formula; symmetry; method; atomic volume [Å³ per atom]
Li3AgPb4Te4F4; I-42m, tetragonal; PBEsol; 21.4
ScAgGe; P-6m2, hexagonal; PET-OMAD-S (machine-learned potential); 18.1